Within r2SCAN+rVV10 shifted to the HSE06 gap, C30H28CuN8O6S2 (space group P-1) is found to have a calculated absorption onset energy minus bandgap of 0.20 eV, a photon energy at which the direct absorption coefficient reaches 10 μm⁻¹ of 4.17 eV, a direct absorption coefficient at 589 nm of 0.00 per μm and a photovoltaic efficiency limit of a 0.5 μm film from direct optical transitions of 4.8 %.
Within r2SCAN shifted to the HSE06 gap, Li3MnTi2S6 (space group C2/m) is found to have a calculated absorption onset energy minus bandgap of 0.26 eV, a photon energy at which the direct absorption coefficient reaches 10 μm⁻¹ of 1.59 eV, a direct absorption coefficient at 589 nm of 14 per μm and a photovoltaic efficiency limit of a 0.5 μm film from direct optical transitions of 27.4 %.
Within r2SCAN shifted to the HSE06 gap, Ba5NbN5 (space group Pbcm) is found to have a calculated absorption onset energy minus bandgap of 0.52 eV, a photon energy at which the direct absorption coefficient reaches 10 μm⁻¹ of 2.87 eV, a direct absorption coefficient at 589 nm of 0.014 per μm and a photovoltaic efficiency limit of a 0.5 μm film from direct optical transitions of 11.2 %.
Pb2SCl2 (space group P-3m1) was studied in r2SCAN shifted to the HSE06 gap with spin–orbit coupling, where its calculated absorption onset energy minus bandgap equals 0.10 eV, its photon energy at which the direct absorption coefficient reaches 10 μm⁻¹ equals 2.86 eV, its direct absorption coefficient at 589 nm equals 1.8 per μm and its photovoltaic efficiency limit of a 0.5 μm film from direct optical transitions equals 21.7 %.
Ce3InS6 (space group P2_12_12) was studied in r2SCAN shifted to the HSE06 gap, where its calculated absorption onset energy minus bandgap equals 0.01 eV, its photon energy at which the direct absorption coefficient reaches 10 μm⁻¹ equals 3.78 eV, its direct absorption coefficient at 589 nm equals 6.6 per μm and its photovoltaic efficiency limit of a 0.5 μm film from direct optical transitions equals 26.4 %.
Within r2SCAN shifted to the HSE06 gap, KCd4P3 (space group R-3m) is found to have a calculated absorption onset energy minus bandgap of 0.07 eV, a photon energy at which the direct absorption coefficient reaches 10 μm⁻¹ of 2.08 eV, a direct absorption coefficient at 589 nm of 12 per μm and a photovoltaic efficiency limit of a 0.5 μm film from direct optical transitions of 17.4 %.
AgFeBr4 (space group P-42c) was studied in r2SCAN+U+rVV10 shifted to the HSE06 gap, where its calculated absorption onset energy minus bandgap equals 0.14 eV, its photon energy at which the direct absorption coefficient reaches 10 μm⁻¹ equals 2.74 eV, its direct absorption coefficient at 589 nm equals 0.00 per μm and its photovoltaic efficiency limit of a 0.5 μm film from direct optical transitions equals 9.0 %.
AgAuF6 (space group R-3) was studied in r2SCAN shifted to the HSE06 gap, where its calculated absorption onset energy minus bandgap equals 0.35 eV, its photon energy at which the direct absorption coefficient reaches 10 μm⁻¹ equals 1.73 eV, its direct absorption coefficient at 589 nm equals 71 per μm and its photovoltaic efficiency limit of a 0.5 μm film from direct optical transitions equals 21.2 %.